Calculated properties

* NaLiCu2Br4 in I222: PBEsol (remark: doubtful: it relaxed to a cell whose proportions differ from the given one's by over 8%) lowest zone-center optical phonon frequency (negative if imaginary) 18.16 1/cm, average ε∞ 4.027, directionally averaged long-wavelength refractive index 2.007
* Li2RaSiS4 in I-42m: r²SCAN unit cell dimension a 6.659 angstrom, c lattice constant 8.286 angstrom, crystal density 3.582 g/cm3, average nearest-neighbor distance 2.380 angstrom